| compound | space group | case | theory | remark | result |
|---|---|---|---|---|---|
| K2LiInCl6 (potassium lithium indium chloride) | #164 | - | r²SCAN+D3(BJ)-ATM | - | electron effective mass 0.62 m_e |
| AuPd2Sn2Sb (gold palladium tin antimonide) | #166 | in the AuIn2Sn2Sb lattice | HSEsol | doubtful | density of states within about 0.2 eV of the Fermi level 0.425 states/eV per atom |
| BaMoF6 (barium molybdenum fluoride) | #166 | - | PBEsol+U | - | magnetic moment 0.2 μB/atom |
| ordered Sn0.125Si0.875 | #8 | biaxially strained by +1.6% in the (001) plane, cell otherwise fixed | HSE | - | lowest optical phonon at the zone centre (negative if imaginary) 82.82 cm⁻¹ |
| Pt-Cd-Cu compound Pt2CdCu | #123 | - | GGA-PBEsol | - | resistivity times mean free path, ρλ (mean over directions) 9.393 10⁻¹⁶ Ω m²; resistivity times mean free path, ρλ (in the basal plane) 8.583 10⁻¹⁶ Ω m²; resistivity times mean free path, ρλ (along c) 11.58 10⁻¹⁶ Ω m²; Poisson's ratio (Hill average) 0.358; longitudinal speed of sound in a polycrystal 4.186 km/s; transverse speed of sound in a polycrystal 1.968 km/s |
| copper(I) arsenide | #221 | - | SOGGA11 | - | highest zone-centre vibration of the computed cell 322.0 cm⁻¹ |
| W-Co compound WCo | #51 | -0.75% (001) biaxial strain | r²SCAN | without LO-TO splitting | highest zone-center phonon 272 cm-1 |
| TiHf2S4Se2 | #156 | - | r²SCAN+D3(BJ) | - | hole mass (harmonic mean over directions) 0.197 m_e |